Computed values

Compound, System, Method, Remark, Saddle-point energy relative to the neutral dangling bond and HF at infinite separation [eV]
"dangling bond on a Ga atom back-bonded to two As and one O, near the interface between Al2O3 and In0.5Ga0.5As(001) terminated by cations", "0.5 Å into the In0.5Ga0.5As from interface 1, the upper cation-terminated (001) face of In0.5Ga0.5As against Al2O3, total charge 0, reaction: Ga• + HF → Ga-F + H", HISS, "one path at one site in one model; the released atom ends up bonded, not free; an end point may not be fully relaxed; more than one step, with one saddle converged; not checked against measurements", 0.43